Simulation summary

TASK run on O interstitial near the amorphous Al₂O₃/amorphous InGaZnO₄ interface, 5.3 Å into the amorphous InGaZnO4 from interface 2, bonded to 1 Ga + 1 O + 1 Zn at charge +2, bonded to 1 Ga + 2 In at charge -2 (remark: one site in one model; shallow levels aren't counted; its depth differs with its charge) finished: most stable defect charge state with the Fermi energy at the amorphous InGaZnO₄ valence-band edge = 1 e, stable charge state with the Fermi level at the conduction band minimum of a-InGaZnO₄ = -2 e
TASK run on V_O + 2 N (replacing 2 O beside the vacancy) near the a-InGaZnO₄/a-SiO₂ interface (model no. 2), distance from interface 2 into the amorphous InGaZnO₄: 1.3 Å (remark: one site in one model; shallow levels aren't counted; a nearby site is lower; a lower state of another sort isn't counted; the defect moves or rebonds away from this site; includes a wider rearrangement of the stack) finished: most stable defect charge state with the Fermi energy at the amorphous InGaZnO₄ valence-band edge = 4 e, stable charge state with the Fermi level at the conduction band minimum of a-InGaZnO₄ = 0.00 e